DFT results

Task: estimate the DFT (r2SCAN) result for Nb₂ZrGe₆ (C222).
Answer: computed electronic band gap 0.00 eV

Task: estimate the G0W0 with spin-orbit coupling result for AlCsO₂ (Cmce).
Answer: computed electronic band gap 6.82 eV

Task: estimate the HSE06+D3 result for ZnCu₂SiTe₄ (I4̄2m).
Answer: computed electronic band gap 1.17 eV
When it is measured, the band gap is 1.47 eV (tetragonal).

Q: What does hybrid DFT (HSE06) give for LaO₃ (Pmmn)?
A: The computed electronic band gap is 0.53 eV.

Task: estimate the hybrid DFT (HSE06) result for AlN (P4₃32).
Answer: computed electronic band gap 1.58 eV
As measured, AlN (hexagonal, P63mc) has a band gap of 5.9 eV (293 K).

Q: What does r2SCAN+rVV10 give for H₂Se₄O₉ (P1)?
A: The computed electronic band gap is 4.19 eV.

Task: estimate the hybrid DFT (HSE06) result for WNF (P6₃mc).
Answer: computed electronic band gap 0.00 eV

Q: What does hybrid DFT (HSE06) give for V₆BiLuLa₄O₂₄ (F222)?
A: The computed electronic band gap is 4.38 eV.

Q: What does DFT (r2SCAN) give for ZnMg₂As₂ (I4₁/acd)?
A: The computed electronic band gap is 1.31 eV.

Task: estimate the hybrid DFT (HSE06) result for Rb3TlNd4Te8 (R-3m) (remark: 4f levels left out).
Answer: computed electronic band gap 1.93 eV

Q: What does hybrid DFT (HSE06) give for SnIn₃Pt₃PdTi₄Li₃ (Cm)?
A: The computed electronic band gap is 1.13 eV.

Task: estimate the hybrid DFT (HSE06) result for InCo₂Nb₂Sb (P4̄m2).
Answer: computed electronic band gap 0.55 eV